Calculated properties

Formula; Symmetry; Case; Functional; Remark; Result
Sn6CuAu3Pd2; C2/m, No. 12; (110) surface plane, 12.3 Å thin film; DFT (PBEsol); -; density of states within about 0.2 eV of the Fermi level 0.457 states/eV per atom
Ta2Nb2C3; R-3m; -; PET-OMAD-S (machine-learned potential); -; lowest optical phonon at the zone centre (negative if imaginary) 58.48 cm⁻¹
Zn2HgSe2Te; P3m1, No. 156; -; DFT (PBEsol); -; lowest optical phonon at the zone centre (negative if imaginary) 26.52 cm⁻¹
CuAgAsO4; I-4, No. 82; neutral Cu on the Ag site, relative to the pure elements, supercell of 28 atoms; BEEF-vdW; -; defect formation energy -0.01 eV
ZnCd3O4; Cmmm, No. 65; neutral Cd-site vacancy (site 2 of 2), relative to the pure elements, supercell of 32 atoms; HSE06 hybrid DFT; doubtful: it includes the strain energy of another functional's geometry; defect formation energy 5.12 eV
Al5Ga4Zn; P-1, No. 2; Ge at the Ga position (site 2 of 2), substituted fraction x = 1/20; DFT (PBEsol); -; density of states within about 0.4 eV of the Fermi level 0.368 states/eV per atom
Sn2ZnMgAs4; I-4, No. 82; Ga at the Sn position (site 1 of 2), substituted fraction x = 1/10; HSE06 hybrid DFT; -; calculated gap between filled and empty levels 0.000 eV
LaInO3; P63/mmc; (10-10) surface, 13.2 Å film; r2SCAN meta-GGA; -; ionization potential 5.60 eV
PdTiGe; P63mc, No. 186; (11-20) surface plane, 4.2 Å thin film; r2SCAN meta-GGA; -; density of states within about 0.2 eV of the Fermi level 0.694 states/eV per atom
Pd8Pt; I4/mmm, No. 139; -; PET-OMAD-S (machine-learned potential); without LO-TO splitting; top optical phonon 201 cm⁻¹
Bi3Pt2Mg8; Cmmm, No. 65; neutral Mg on the Pt site, relative to the pure elements, supercell of 26 atoms; DFT-LDA; doubtful: it includes the strain energy of another functional's geometry; defect formation energy 2.85 eV
AlGa3PAs3; Pmm2, No. 25; neutral Ga on the P site, relative to the pure elements, supercell of 32 atoms; BLYP; doubtful: it includes the strain energy of another functional's geometry; defect formation energy 2.90 eV
VSr3N3; Cmcm, No. 63; neutral interstitial N, 28-site supercell; HISS; doubtful: differences from other cells or methods may come from unequal k-meshes, smearings or other settings; largest spin moment on one atom 0.661 μB
ZnLiRbTeS; C2221, No. 20; -; r2SCAN meta-GGA; -; energy of formation -1.16 eV per atom
NaO3Cl; P213; Mg substituting for Na, 1 in 8; HSE06 hybrid DFT; doubtful: it includes the strain energy of another functional's geometry; substitution energy 2.64 eV
Cu4ScP2; P42/mnm, No. 136; neutral P-site vacancy, relative to the pure elements, supercell of 28 atoms; GAM; doubtful: it includes the strain energy of another functional's geometry; defect formation energy 1.81 eV